r2SCAN gives Li2ZrSeO6 (R3) a calculated lowest direct bandgap of 3.150 eV.
PBEsol gives PtCo2Al6 (P4/mmm) (at 8 GPa) a density of electronic states g(E) within roughly 0.2 eV on either side of the Fermi level of 0.486 states/eV per atom.
In experiments on unstrained MnFeCoNi (fcc, Fm-3m), the saturation moment per atom is 0.19 μB (as-cast, not at 0 K). r²SCAN+rVV10 gives MnFeCoNi (Pmm2) (+1.6% biaxial strain in (001), no Poisson relaxation) a net magnetization of 2.10 μB per atom.
r2SCAN predicts that delta-ZrH2 has a density of electronic states g(E) within roughly 0.2 eV on either side of the Fermi level of 0.443 states/eV per atom and a mean magnitude of the group velocity on the Fermi surface of 2.669 10⁵ m/s.
PBE predicts that TiNbSi4 (Amm2) (remark: without LO-TO splitting) has a highest optical phonon frequency at Γ of 447 1/cm.
LDA gives PbMgS2 (R3m) a calculated VBM–CBM gap of 1.11 eV.
PET-OMAD-S (machine-learned potential) gives Au4AgIn2Sn (Pmm2) (-1.5% uniaxial strain along [100]) a total energy per atom referenced to zero strain of 0.356 meV per atom and a uniaxial stress σ (positive in tension) of -0.406 GPa.
RPBE gives CuAl (Pm-3m) (in the unit cell of NiAl) a density of electronic states g(E) within roughly 0.2 eV on either side of the Fermi level of 0.302 states/eV per atom, a mean magnitude of the group velocity on the Fermi surface of 8.776 10⁵ m/s, a C11 of 151.8 GPa, a C12 of 175.3 GPa and a C44 of 76.75 GPa.
PET-OMAD-S (machine-learned potential) gives ordered Sn0.5Ge0.5 (P6_3mc) ((11-20) biaxial strain, ε = +1.2%) a total energy per atom referenced to zero strain of 2.286 meV per atom and an average in-plane stress (σ_xx + σ_yy)/2 (tensile > 0) of 1.090 GPa.
PBE predicts that ordered Ge0.25Si0.75 (R3m) ((0001) biaxial strain, ε = +2%) has a total energy per atom referenced to zero strain of 10.01 meV per atom and an average in-plane stress (σ_xx + σ_yy)/2 (tensile > 0) of 3.659 GPa.
HSE06@PBE gives SnSi5C6 (P3m1) (ε = +2% along [0001], all other strain components zero) a calculated VBM–CBM gap of 1.70 eV.
PET-OMAD-S+D3(BJ) (machine-learned potential) gives ordered Sn0.2Si0.8C (R3m) ((11-20) biaxial strain, ε = +3.6%) a total energy per atom referenced to zero strain of 41.38 meV per atom and an average in-plane stress (σ_xx + σ_yy)/2 (tensile > 0) of 15.59 GPa.